Computed values

According to r2SCAN+rVV10//rev-vdW-DF2, MoOBr$_2$* → MoBr$_2$* + O* on the Si-terminated Mo$_3$Si(110) surface (remark: this method puts whole depositions too far uphill) has a ΔE$_{rxn}$ (species adsorbed separately) of 0.18 eV.
At the rev-vdW-DF2//r2SCAN+rVV10 level, the reaction MoCl5 → MoCl4* + Cl* at a full inhibitor layer of hexanethiol (bound by HexSH + OH* → C6H13S* + H2O; 4.5 per nm²) on a-Al$_2$O$_3$ with an OH site density of 7.2 sites/nm² (1.11 nm² cell) (remark: not checked against measurements; a surface atom is drawn up, over an unknown barrier; one patch of a glass that a learned potential made; the slab has a lower form) shows a reaction energy from the separated reactants to the adsorbed products of 1.10 eV.
According to rev-vdW-DF2, the reaction CCHCH2CC* → CCH2CHC* + C* on Ir(111) (remark: not checked against measurements) has a ΔE$_{rxn}$ (species adsorbed separately) of -0.30 eV.
At the rev-vdW-DF2 level, ring opening of adsorbed cyclo[CCHCHCHCH] to adsorbed CHCHCHCHC on the mixed Al/Rh-terminated RhAl(110) surface (remark: not checked against measurements) shows a ΔE$_{rxn}$ (species adsorbed separately) of 0.53 eV.